monoclinic SnSiSe4 in C2, +0.5% biaxial strain in the (001) plane | GGA-PBEsol | lattice constant a: 5.815 angstrom | b-axis lattice constant: 11.81 angstrom | lattice constant c: 10.80 angstrom | mass density: 4.159 g cm⁻³ | average nearest-neighbor distance: 2.355 angstrom | shortest Si–X distance (X in the first shell): 2.269 angstrom
rhombohedral MgPbS2 in R3m | GGA-PBE | mass density: 4.264 g cm⁻³ | average nearest-neighbor distance: 2.566 angstrom | lattice constant a: 4.127 angstrom | lattice constant c: 23.42 angstrom | mean distance between the lead site and the 4 closest atoms: 2.870 angstrom
Co2PdGe in Fm-3m | GGA-PBE | electronic DOS in a window of about ±0.2 eV centered on the Fermi energy: 1.062 states/eV per atom | average electron speed at the Fermi level: 2.770 10⁵ m/s | DOS spin polarization near EF: -57.63 % | maximum local spin moment: 1.357 μB
monoclinic CoIrNi2Si4 in Pm | GGA-PBE | mean distance between the iridium site and the 10 closest atoms: 2.575 angstrom